crystal & space group & case & method & result \\
\hline
monoclinic AlNbO4 & C2/m & pair: Al Nb & a learned potential & minimum MLIP antisite pair formation energy (cells relaxed with the MLIP, not with DFT) 1.11 eV; E(lowest other ordering) − E(crystal) from an ML potential (ML-relaxed cells without DFT relaxation, smallest cells only unless clearly negative in another) 56 meV atom⁻¹ \\
CaBi$_{2}$Se$_{4}$ & Pm & pair: Bi Ca & a learned potential & minimum MLIP antisite pair formation energy (cells relaxed with the MLIP, not with DFT) -0.37 eV; E(lowest other ordering) − E(crystal) from an ML potential (ML-relaxed cells without DFT relaxation, smallest cells only unless clearly negative in another) -11 meV atom⁻¹ \\
LiHo$_{4}$Al$_{3}$ & I4/mmm & pair: Al Li & a learned potential & minimum MLIP antisite pair formation energy (cells relaxed with the MLIP, not with DFT) 0.14 eV; E(lowest other ordering) − E(crystal) from an ML potential (ML-relaxed cells without DFT relaxation, smallest cells only unless clearly negative in another) -1 meV atom⁻¹ \\
ordered Hg$_{0.2}$Cd$_{0.8}$S & R3m & pair: Cd Hg & a learned potential & minimum MLIP antisite pair formation energy (cells relaxed with the MLIP, not with DFT) 0.00 eV; E(lowest other ordering) − E(crystal) from an ML potential (ML-relaxed cells without DFT relaxation, smallest cells only unless clearly negative in another) 0.0 meV atom⁻¹ \\
AgMgGaTe$_{3}$ & C222$_{1}$ & pair: Ag Mg & a learned potential & minimum MLIP antisite pair formation energy (cells relaxed with the MLIP, not with DFT) 0.34 eV; E(lowest other ordering) − E(crystal) from an ML potential (ML-relaxed cells without DFT relaxation, smallest cells only unless clearly negative in another) 17 meV atom⁻¹ \\
Sc$_{8}$InS$_{4}$ & I4/m & pair: In S & a learned potential & minimum MLIP antisite pair formation energy (cells relaxed with the MLIP, not with DFT) 4.46 eV \\
Cu2HgSiS4 & Pmn21 & pair: Cu Hg & a learned potential & minimum MLIP antisite pair formation energy (cells relaxed with the MLIP, not with DFT) 0.41 eV; E(lowest other ordering) − E(crystal) from an ML potential (ML-relaxed cells without DFT relaxation, smallest cells only unless clearly negative in another) 11 meV atom⁻¹ \\
Pt$_{2}$ZnGa & P4/mmm & pair: Ga Zn & a learned potential & minimum MLIP antisite pair formation energy (cells relaxed with the MLIP, not with DFT) 0.11 eV; E(lowest other ordering) − E(crystal) from an ML potential (ML-relaxed cells without DFT relaxation, smallest cells only unless clearly negative in another) -4 meV atom⁻¹ \\